r2SCAN gives VW3Co4Ge4 [Pm] an E_form of 0.0 eV per atom.

PET-MAD-S 1.6 (machine-learned potential) predicts that Rh2AgSn4 [R-3m] has an E_form of -0.3 eV per atom.

r2SCAN+SOC predicts that IrRh3 [Pm-3m] has an E_form of 0.0 eV per atom.

r2SCAN gives Ba8Cu5AuZn2 [Fmm2] (remark: doubtful: it relaxed to a cell whose proportions differ from the given one's by over 8%) an E_form of -0.1 eV per atom.

PET-OMat-S (machine-learned potential) predicts that InAl3Sb2As2 [P1] has an E_form of -0.2 eV per atom.

r2SCAN+rVV10 predicts that Pd5PtAl2 [I4/mmm] (remark: doubtful: it includes the strain energy of another functional's geometry) has an E_form of -0.6 eV per atom.

r2SCAN+rVV10 gives RhPt2Ni2Al5 [P4/mmm] an E_form of -0.9 eV per atom.

PET-OMat-S (machine-learned potential) gives Ca4AgAu2Bi [R-3m] an E_form of -0.7 eV per atom.

SG4 gives Ru5Ir4 [I4/mmm] (remark: doubtful: it includes the strain energy of another functional's geometry) an E_form of 0.0 eV per atom.

r2SCAN gives Y3Sc2AlIn2N8 [P2/m] an E_form of -1.4 eV per atom.

PET-OMAD-S (machine-learned potential) predicts that CdGePAs [I212121] has an E_form of -0.1 eV per atom.

LAK gives Zr5CdPb3 [P63/mcm] (remark: doubtful: it includes the strain energy of another functional's geometry) an E_form of -0.2 eV per atom.

SOGGA gives Al6As5Se [C2/m] an E_form of -0.3 eV per atom.

HSE06 gives Hf3Cu2Al7 [R-3m] (remark: doubtful: it includes the strain energy of another functional's geometry) an E_form of -0.4 eV per atom.

MACE-MPA-0 (machine-learned potential) predicts that MoPt5 [Cmmm] has an E_form of -0.2 eV per atom.

HSE06 predicts that SnTe (tin telluride) [Pnma] (remark: doubtful: it includes the strain energy of another functional's geometry) has an E_form of -0.3 eV per atom. Measurements on SnTe (Fm-3m) find a formation enthalpy of -14.5 kcal/mol, or -0.314 eV/atom (298 K).